First-principles data

DFT-r2SCAN predicts that amorphous SiO2/largely crystalline HfO2 with an oxide layer whose cations are 75% Sm and 25% Rb (remark: a learned potential made the glass) has a threshold shift of -0.799 V, an added thickness of 2.823 Å and an energy per cation from its crystalline oxide of -0.586 eV.
DFT-r2SCAN gives amorphous SiO2/largely crystalline HfO2 with an oxide layer whose cations are 50% Ca and 50% Ga (remark: a learned potential made the glass) a threshold shift of -0.454 V, an added thickness of 1.997 Å and an energy per cation from its crystalline oxide of -0.291 eV.
DFT-r2SCAN predicts that a-SiO2/largely crystalline HfO2 with a dipole layer of mixed oxide, 50% Dy plus 50% Gd, dosed at 3.6×10¹⁴ cations cm⁻² (remark: a learned potential made the glass; this method failed its lab check) has a threshold shift of -0.305 V, an added thickness of 1.305 Å and an energy per cation from its crystalline oxide of -0.076 eV.
DFT-r2SCAN predicts that amorphous SiO2/largely crystalline HfO2 with an oxide layer whose cations are 50% Ba and 50% Li (remark: a learned potential made the glass) has a threshold shift of -1.158 V, an added thickness of 1.985 Å and an energy per cation from its crystalline oxide of -1.179 eV.